[r2SCAN meta-GGA] BAlAs₂ in Pmm2, +3% biaxial strain in the (001) plane (remark: without LO-TO splitting): ω_max(Γ) = 611 cm^-1